Computed values

Formula, Space group, Case, Theory, Remark, Result
SiC, "C2/m, no. 12", "neutral silicon monovacancy (VSi) (3-fold site), 48-atom simulation cell", PBEsol, -, calculated energy separation between the highest filled and lowest empty states 0.021 eV
graphite (C), "P6_3/mmc, no. 194", "neutral interstitial hydrogen atom (H_i), 36-atom simulation cell", RPBE, "doubtful: the moment doesn't fit the electron count, so bands are partly filled on this k-mesh", calculated energy separation between the highest filled and lowest empty states 0.000 eV
Hg2SSe, "P3m1, no. 156", "substitutional iodine impurity at the selenium site (ISe), sublattice concentration 1/9", PBEsol, -, calculated energy separation between the highest filled and lowest empty states 0.000 eV
In4Sb3As, P-43m, "neutral In interstitial, 32-atom cell", PBEsol, -, calculated energy separation between the highest filled and lowest empty states 0.000 eV
SiGe, "Pm, no. 6", "neutral germanium on the silicon site (GeSi) (site 4 of 4), 32-atom simulation cell", GFN1-xTB (tight binding), -, calculated energy separation between the highest filled and lowest empty states 0.069 eV
GeSb2Se4, -, "substitutional arsenic impurity at the selenium site (AsSe) (next to 3 Sb) in a sheet, +2.4% in-plane biaxial strain, 6.25% As doping", HSE06, -, calculated energy separation between the highest filled and lowest empty states 0.000 eV; maximum atom-resolved spin moment 0.101 μB
Al8As2PN5, P1, close pair, HSEsol, -, calculated energy separation between the highest filled and lowest empty states 0.000 eV
TiSnSSe3, "P3m1, no. 156", "neutral selenium on the sulfur site (SeS), 24-atom simulation cell", PBE+D3(BJ), -, calculated energy separation between the highest filled and lowest empty states 0.030 eV